Calculated properties

crystal & symmetry & system & functional & remark & result \\
\hline
rhombohedral Bi2Te3 & R-3m & P on Bi's site, with the pure elements as reservoirs & HSE06 & not checked against measurements & midgap formation energy 1.31 eV; ground-state defect charge for E_F − E_V = E_g/2 0.00 e; E_f(q = 0, E_F = E_VBM) 1.31 eV \\
luzonite-type Ga3AlAs4 & - & Ti-on-Ga substitution (Ti_{Ga}), an ordered alloy, with the pure elements as reservoirs & r2SCAN with HSE06 band edges & not checked against measurements & midgap formation energy 0.43 eV; ground-state defect charge for E_F − E_V = E_g/2 0.00 e \\
GaAlSb2 (gallium aluminum antimonide) & P-4m2 & B-on-Sb substitution (B_{Sb}), an ordered alloy, with the pure elements as reservoirs & rev-vdW-DF2 with HSE06 band edges & not checked against measurements & midgap formation energy 1.59 eV; ground-state defect charge for E_F − E_V = E_g/2 -2 e \\
rhombohedral LaAlO3 & R-3c & Fe on Al's site, with the pure elements as reservoirs & rev-vdW-DF2 with HSE06 band edges & not checked against measurements & midgap formation energy 5.13 eV; ground-state defect charge for E_F − E_V = E_g/2 0.00 e \\
monoclinic arsenic selenide & - & Nb-on-As substitution (Nb_{As}), on the 4e site with 3 Se neighbours at a mean 2.43 Å, with the pure elements as reservoirs & rev-vdW-DF2 with HSE06 band edges & not checked against measurements & midgap formation energy 0.12 eV; ground-state defect charge for E_F − E_V = E_g/2 1 e \\
Ga3AlP4 (gallium aluminum phosphide) & P-43m & interstitial Ar atom (Ar_{i}), an ordered alloy, with the pure elements as reservoirs & rev-vdW-DF2 with HSE06 band edges & a lower state may be missing; not checked against measurements & midgap formation energy 5.33 eV; ground-state defect charge for E_F − E_V = E_g/2 0.00 e \\
Mg3CdTe4 (magnesium cadmium telluride) & P-43m & Hf-on-Mg substitution (Hf_{Mg}), an ordered alloy, with the pure elements as reservoirs & r2SCAN+rVV10 with HSE06 band edges & not checked against measurements & midgap formation energy 1.87 eV; ground-state defect charge for E_F − E_V = E_g/2 2 e \\
rutile magnesium fluoride & - & interstitial W atom (W_{i}), with the pure elements as reservoirs & HSE06 & a lower state may be missing; a hybrid suits this metal reservoir poorly; not checked against measurements & midgap formation energy 6.95 eV; ground-state defect charge for E_F − E_V = E_g/2 3 e; E_f(q = +4, E_F = E_VBM) -9.70 eV; E_f(q = +3, E_F = E_VBM) -7.25 eV; E_f(q = +2, E_F = E_VBM) -1.21 eV; E_f(q = +1, E_F = E_VBM) 5.03 eV \\